Simulation summary

Q: What does r2SCAN+U give for the (110) face of orthorhombic Sr$_{2}$Fe$_{2}$O$_{5}$ (Ima2) (terminated by half a layer of Fe, with SrO beneath)?
A: The moment within spheres of topmost atoms (Fe) is 3.06 μB.

Task: estimate the r²SCAN result for the (010) face of monoclinic MgZn$_{3}$S$_{4}$ (Pm) (MgZnS$_{2}$-terminated, with Zn$_{2}$S$_{2}$ beneath, from the bulk band edges).
Answer: ionization energy 6.14 eV

Task: estimate the r2SCAN with HSE06 band edges result for O$_{\mathrm{F}}$ in tetragonal NdSF (P4/nmm).
Answer: unpaired electrons (charge +1) 0.00, unpaired electrons (charge 0) 1 and unpaired electrons (charge -1) 0.00

Task: estimate the r²SCAN result for the C$_{\mathrm{N}}$-C$_{\mathrm{B}}$ associate in c-BN.
Answer: binding energy (positive if they attract) (C_B(+1) + C_N(0) → C_B–C_N(+1)) 1.31 eV and binding energy (positive if they attract) (C_B(+1) + C_N(-1) → C_B–C_N(0)) 2.05 eV